crystal  space group  case  method  remark  atomic spin population (Voronoi partitioning) [electrons]
4H-SiC  P63mc  Al on Si's site next to Be on Si's site, 4H polytype, charge -1, spin 1, on the hexagonal site of Si and the hexagonal site of Si, about C1 symmetry, nucleus: C with 3 Si at 1.85 to 1.87 Å and 1 Al at 2.01 Å, 5.46 Å from the atom with the most spin  r2SCAN on HSE06 geometries  the ground state is unsure  0.111
monoclinic hafnium(IV) oxide  -  C(O)-Ta(Hf) complex, charge -2, spin 1/2, on the O site with 4 Hf at a mean 2.20 Å, about C1 symmetry, nucleus: Hf with 6 O at 2.06 to 2.27 Å and 1 C at 2.19 Å, 3.42 Å from the atom with the most spin  DD-PBE0 on HSE06 geometries  -  0.021